First-principles data

PBEsol predicts that a neutral Au-on-Li antisite (next to 4 Au and 4 Li) in Li3Au (Fm-3m) (32-atom cell) has a density of states within about 0.4 eV of the Fermi energy of 0.325 states/eV per atom. PBEsol gives an Ag-on-Ni substitution (AgNi) in NiPd (C2/m, monoclinic) (8.33% Ag) a density of states within about 0.4 eV of the Fermi energy of 1.413 states/eV per atom, a spin polarization near E$_{F}$ of -59.10 %, a net spin magnetization integrated over the cell of 11.76 Bohr magnetons and a largest single-site spin moment (m$_{max}$) of 0.836 Bohr magnetons. RPBE gives the neutral Cu interstitial (Cu$_{\mathrm{i}}$) in Sn$_{3}$Ge$_{5}$ (Amm2, orthorhombic) (32-atom cell) a density of states within about 0.4 eV of the Fermi energy of 0.132 states/eV per atom. LDA gives a neutral Ni vacancy (VNi) (site 1 of 2) in Ga$_{16}$Ni$_{7}$Ti$_{6}$ (Fm$\bar{3}$m, cubic) (29-atom cell) a density of states within about 0.4 eV of the Fermi energy of 0.508 states/eV per atom. PBE predicts that Ta substituting for Mo (next to 6 Mo and 2 Ti) in Ti2Mo5 (Fmmm) (10% Ta) has a density of states within about 0.4 eV of the Fermi energy of 0.889 states/eV per atom. PBE predicts that a Mo-on-W substitution (MoW) in α-WSi$_{2}$ (under -2.4% of biaxial strain in the (001) plane, 1 in 9) has a density of states within about 0.4 eV of the Fermi energy of 0.149 states/eV per atom. LDA predicts that γ-AlTi (P4/mmm, tetragonal) has a density of states within about 0.4 eV of the Fermi energy of 0.887 states/eV per atom. LDA gives CaCu5-type Ni$_{5}$La a density of states within about 0.4 eV of the Fermi energy of 1.058 states/eV per atom, a spin polarization near E$_{F}$ of -27.92 % and a largest single-site spin moment (m$_{max}$) of 0.296 Bohr magnetons. PBEsol predicts that a N-on-O substitution (NO) in rocksalt LaO (1 in 16) has a density of states within about 0.4 eV of the Fermi energy of 0.439 states/eV per atom. PBE gives In$_{4}$BaSi$_{3}$ (P4/mmm, tetragonal) a density of states within about 0.4 eV of the Fermi energy of 0.491 states/eV per atom. r2SCAN gives a P-on-N substitution (PN) (site 1 of 3) in Ti$_{7}$HfN$_{4}$ (Amm2, orthorhombic) (1 in 8) a density of states within about 0.4 eV of the Fermi energy of 0.475 states/eV per atom. r2SCAN gives a neutral Ge vacancy (VGe) (site 3 of 3) in SnSi$_{3}$CGe$_{3}$ (R3m, rhombohedral) (32-atom cell) a density of states within about 0.4 eV of the Fermi energy of 0.080 states/eV per atom. PBE predicts that a neutral Nb vacancy (VNb) (15-fold site) in Nb$_{5}$Si$_{3}$ (P6$_{3}$/mcm, hexagonal) (32-atom cell) has a density of states within about 0.4 eV of the Fermi energy of 0.640 states/eV per atom. r2SCAN gives GaCuTe$_{2}$ (R3m, rhombohedral) (remark: doubtful: the average over energy may be far from the value at the Fermi level itself, and can even change the other way) a density of states within about 0.4 eV of the Fermi energy of 0.166 states/eV per atom. PBE gives a neutral Co vacancy (13-fold site) in Fe2Co2PtNi (P4mm) (24-atom cell) a density of states within about 0.4 eV of the Fermi energy of 0.877 states/eV per atom, a spin polarization near E$_{F}$ of -52.41 %, a net spin magnetization integrated over the cell of 38.48 Bohr magnetons and a largest single-site spin moment (m$_{max}$) of 2.837 Bohr magnetons. optB88-vdW predicts that Fe4Co3Pt (P4/mmm) has a density of states within about 0.4 eV of the Fermi energy of 0.991 states/eV per atom, a spin polarization near E$_{F}$ of -68.03 % and a largest single-site spin moment (m$_{max}$) of 2.777 Bohr magnetons. r2SCAN predicts that AgAuLa$_{2}$Sb$_{4}$ (P$\bar{4}$m2, tetragonal) has a density of states within about 0.4 eV of the Fermi energy of 0.255 states/eV per atom. r2SCAN gives Ru2CoPtSi8 (P2/m) a density of states within about 0.4 eV of the Fermi energy of 0.379 states/eV per atom. r2SCAN gives Al$_{3}$Lu (P6$_{3}$/mmc, hexagonal) a density of states within about 0.4 eV of the Fermi energy of 0.325 states/eV per atom. r2SCAN predicts that B substituting for C (next to 2 Nb and 4 Ta) in TaNbCN (Pmm2) (1 in 8) has a density of states within about 0.4 eV of the Fermi energy of 0.539 states/eV per atom. PBEsol predicts that a Bi-on-Mo substitution (Bi$_{\mathrm{Mo}}$) in VMoSe$_{4}$ (P$\bar{6}$m2, hexagonal) (1 in 4) has a density of states within about 0.4 eV of the Fermi energy of 0.571 states/eV per atom, a spin polarization near E$_{F}$ of -14.16 %, a net spin magnetization integrated over the cell of 2.856 Bohr magnetons and a largest single-site spin moment (m$_{max}$) of 0.706 Bohr magnetons. LDA gives a B-on-C substitution (BC) (site 2 of 6) in NbSi$_{2}$C$_{3}$ (P3m1, trigonal) (16.7% B) a density of states within about 0.4 eV of the Fermi energy of 0.268 states/eV per atom. PBE+D3(BJ) gives a neutral Se vacancy (VSe) (next to 3 Ta) in SnTaSe$_{4}$ (P$\bar{3}$m1, trigonal) (24-atom cell) a density of states within about 0.4 eV of the Fermi energy of 0.280 states/eV per atom. PBEsol predicts that PbSi$_{5}$Ge$_{3}$C$_{3}$ (Cm, monoclinic) has a density of states within about 0.4 eV of the Fermi energy of 0.211 states/eV per atom and an alloy formation enthalpy from the Cm parent compounds PbSi$_{5}$Ge$_{6}$ and PbSi$_{5}$C$_{6}$ of 269.9 meV/atom. r²SCAN+rVV10 predicts that a neutral W vacancy in Ti2WSi6 (C222) (36-atom cell) has a density of states within about 0.4 eV of the Fermi energy of 0.316 states/eV per atom. r²SCAN+rVV10 predicts that ZrHfSe$_{2}$Te$_{2}$ (P2/m, monoclinic) has a density of states within about 0.4 eV of the Fermi energy of 0.141 states/eV per atom. PBE gives a neutral Ga vacancy (VGa) in Ga$_{2}$Sr (P6/mmm, hexagonal) (24-atom cell) a density of states within about 0.4 eV of the Fermi energy of 0.438 states/eV per atom. PBEsol predicts that Ni$_{2}$Pt$_{2}$Co$_{3}$Mn (C2/m, monoclinic) has a density of states within about 0.4 eV of the Fermi energy of 1.115 states/eV per atom, a spin polarization near E$_{F}$ of -39.83 % and a largest single-site spin moment (m$_{max}$) of 3.103 Bohr magnetons. revPBE predicts that a neutral native Zn interstitial (Zn$_{\mathrm{i}}$) in ZnHf$_{3}$N (Cmcm, orthorhombic) (30-atom cell) has a density of states within about 0.4 eV of the Fermi energy of 0.542 states/eV per atom. r2SCAN gives an As-on-S substitution (AsS) in TaInS$_{2}$Se$_{2}$ (P2$_{1}$/c, monoclinic) (25% As) (remark: doubtful: the average over energy may be far from the value at the Fermi level itself, and can even change the other way) a density of states within about 0.4 eV of the Fermi energy of 0.307 states/eV per atom. PBE gives OsCaBa$_{2}$O$_{6}$ (Fm$\bar{3}$m, cubic) a density of states within about 0.4 eV of the Fermi energy of 0.388 states/eV per atom, a spin polarization near E$_{F}$ of 64.52 % and a largest single-site spin moment (m$_{max}$) of 1.279 Bohr magnetons. r2SCAN gives a neutral Au-on-Ag antisite (AuAg) (next to 8 Ag, 2 Au and 2 Sn) in SnInAg$_{9}$Au (P4mm, tetragonal) (24-atom cell) a density of states within about 0.4 eV of the Fermi energy of 0.280 states/eV per atom.